Calculated properties

| compound | space group | system | theory | remark | defect formation enthalpy ΔHf [eV] |
|---|---|---|---|---|---|
| Sb4SSe3Te2 | Cm, monoclinic | neutral antisite sulfur on the antimony sublattice (site 2 of 4), 30-atom cell, from the pure elements | DFT (LDA) | doubtful: it includes the strain energy of another functional's geometry | 1.38 |
| In5Ga3As8 | Pm, monoclinic | neutral indium vacancy (site 4 of 5), 32-atom cell, from the pure elements | MACE-MPA-0 (machine-learned potential) | - | 2.10 |